Computed values

Calculations on the reaction 2 MoOCl4(g) + 4 SiH3Cl(g) → MoSi2(s) + MoO2Cl2(g) + 2 SiCl2(g) + 3 Cl2(g) + 6 H2(g) with ωB97M(2) with measured sublimation enthalpies and rev-vdW-DF2's formation energy of the solid (remark: the same calculation in ωB97M-V missed its lab check) yield a ΔH(298 K) of reaction of 6.51 eV. With CCSD(T) with measured sublimation enthalpies and rev-vdW-DF2's formation energy of the solid, we obtain for the reaction NiCp(NO)(g) + 5 SiH2Cl2(g) → NiSi2(s) + CpH(g) + 3 SiCl2(g) + 4 HCl(g) + NH3(g) + H2O(g) a ΔH(298 K) of reaction of 3.05 eV. Calculations on the reaction Ni(iPr-amd)2(g) + Al(C2H5)3(g) → NiAl(s) + HiPr-amd(g) + CH3CHCH2(g) + CH3CCH(g) + CH3CN(g) + 3 C2H4(g) + 3 H2(g) + 1/2 N2(g) (HiPr-amd: N,N'-diisopropylacetamidine, iPr-amd: N,N'-diisopropylacetamidinate) with ωB97M-V with measured sublimation enthalpies and rev-vdW-DF2's formation energy of the solid (remark: this method missed its lab check) yield a ΔH(298 K) of reaction of 3.98 eV. Calculations on the reaction Pt(acac)2(g) + 6 HCOOH(g) → Pt(s) + 16 CO(g) + 13 H2(g) (acac: acetylacetonate) with ωB97M(2) with measured sublimation enthalpies (remark: the same calculation in ωB97M-V missed its lab check) yield a ΔH(298 K) of reaction of 11.92 eV.